Computed values

| Crystal | Symmetry | Functional | HSE06 band gap [eV] |
|---|---|---|---|
| Tl2MnCl6 | I-4 | HSE | 1.43 |
| VReCl6 | P-31m | HSE | 1.30 |
| CsFeO2 | Fd-3m | HSE | 4.98 |
| CuMn2Se3 | Cmc21 | HSE | 0.00 |